DFT results

Q: What does r2SCAN meta-GGA give for an yttrium-for-hafnium substitution in m-hafnia (charge -1)?
A: The 5th shortest Y–O interatomic distance is 2.30 angstrom, the Y–O stretching force constant for the 5th nearest O atom is 3.1 eV/Å², the 6th shortest Y–O interatomic distance is 2.32 angstrom, the Y–O stretching force constant for the 6th nearest O atom is 2.1 eV/Å², the 7th shortest Y–O interatomic distance is 2.34 angstrom and the Y–O stretching force constant for the 7th nearest O atom is 2.2 eV/Å².